DFT results

With DD-PBE0 on HSE06 geometries, we obtain for the manganese-vacancy pair (Mn(Ga)–V(Ga)) in GaN (charge -3, spin 2, about Cs symmetry, nucleus: N with 1 Mn at 1.83 Å and 2 Ga at 1.87 Å, 1.83 Å from the atom with the most spin) (remark: may be spin-contaminated) a ¹⁴N isotropic hyperfine coupling constant of 0.00 MHz, a ¹⁴N anisotropic hyperfine constant b (A∥ = a + 2b) of -4.03 MHz, a ¹⁴N nuclear quadrupole coupling constant of -1.86 MHz and a net spin within the atom's Voronoi cell of -0.195 electrons.
Calculations on a substitutional silver impurity at the aluminum site (Ag(Al)) in AlN (charge +1, spin 3/2, about C3v symmetry, nucleus: N with 3 Al at 1.89 Å and 1 Ag at 2.13 Å, 2.13 Å from the atom with the most spin) with HSE06 yield a ¹⁴N isotropic hyperfine coupling constant of 5.96 MHz, a ¹⁴N anisotropic hyperfine constant b (A∥ = a + 2b) of 6.77 MHz, a ¹⁴N nuclear quadrupole coupling constant of 3.89 MHz, an asymmetry of the EFG tensor of 0.00, a net spin within the atom's Voronoi cell of 0.459 electrons and an integrated s spin density inside the atomic PAW sphere of 0.012 electrons.
With PBEsol on HSE06 geometries, we obtain for Mg on B's site next to N on B's site in h-BN in P63/mmc (at the measured lattice, charge +2, spin 1/2, about C1 symmetry, nucleus: N with 3 B at 1.44 to 1.46 Å, 2.41 Å from the atom with the most spin) a ¹⁴N isotropic hyperfine coupling constant of 5.55 MHz, a ¹⁴N anisotropic hyperfine constant b (A∥ = a + 2b) of 2.79 MHz, a ¹⁴N nuclear quadrupole coupling constant of 0.32 MHz and a net spin within the atom's Voronoi cell of 0.048 electrons.